{"compound": "CoMnAlO4", "space_group": "P4_122", "method": "r2SCAN+U", "mean Bader charge on cobalt atoms [e]": 1.50, "mean Bader charge on manganese atoms [e]": 1.51, "mean Bader charge on aluminum atoms [e]": 2.58, "mean Bader charge on oxygen atoms [e]": -1.40}
{"compound": "Sr2TaO3N", "space_group": "Cmcm", "method": "r2SCAN shifted to the HSE06 gap", "zero-frequency electronic refractive index": 2.20, "high-frequency relative permittivity": 4.85, "RI at 589 nm": 2.38, "birefringence in the long-wavelength limit": 0.263, "589 nm birefringence": 0.608, "energy at which direct absorption first reaches 1 per micrometre [eV]": 2.01}